TlAlSSe in R3m, under biaxial strain of +2.25% in the (0001) plane, other dimensions fixed by optB88-vdW (remark: without LO-TO splitting) -> ω_max(Γ) 336 cm-1
ordered Sn0.5Ge0.25Si0.25 in P3m1 by GFN1-xTB (tight binding) (remark: without LO-TO splitting) -> ω_max(Γ) 354 cm-1
Al2PSb in R3m, -1.6% biaxial strain in the (0001) plane by PET-MAD-S 1.6 (machine-learned potential) (remark: without LO-TO splitting) -> ω_max(Γ) 414 cm-1
ordered Ta0.25Nb0.75O2 in P2/m by SevenNet-l3i5 (machine-learned potential) (remark: without LO-TO splitting) -> ω_max(Γ) 615 cm-1
Ta4PtAl11 in C222 by MACE-MPA-0 (machine-learned potential) (remark: without LO-TO splitting) -> ω_max(Γ) 381 cm-1
ordered GaAs0.75P0.25 in P-43m by PET-OMat-S+D3(BJ) (machine-learned potential) (remark: without LO-TO splitting) -> ω_max(Γ) 336 cm-1
WS2, freestanding sheet by Stillinger-Weber (force field) (remark: without LO-TO splitting) -> ω_max(Γ) 486 cm-1
PbCd2SSe2 in P-3m1, (0001)-plane biaxial strain: +2.4% by DFT (PBE) (remark: without LO-TO splitting) -> ω_max(Γ) 190 cm-1